Simulation summary

Ca2Pd3Si (R-3m), +2% (11-20) biaxial strain, out-of-plane dimension fixed
functional: DFT-PBEsol
remark: without LO-TO splitting
maximum zone-center phonon frequency (no LO-TO splitting): 250 cm^-1

ZrPt2S6 (C2/m)
functional: r2SCAN+D3(BJ)
⟨d⟩ from the Zr site to its 6 NNs: 2.556 Å